Computed values

- the reaction POF3* → PF3* + O* on Ru(0001): RPBE//rev-vdW-DF2 (remark: not checked against measurements) Δ_rE for separately adsorbed species -1.19 eV
- bare (110) face of RuAl, Mo atom (in F5Mo; bonded to 5 F, and to Ru of the surface) of reacted MoF6 (split into F5Mo (on Al and Ru) and F (on Al and Ru)), surface coverage 1.00 nm⁻²: PBEsol ΔSCF on r2SCAN+rVV10 geometries (remark: not checked against measurements; other products may be lower; less sure for a transition metal in a compound) E_B(Mo 3d5/2) + Φ(adsorbate-free surface) − E_B(Mo 3d5/2 of Mo bonded to 6 F in gas-phase MoF6) -8.20 eV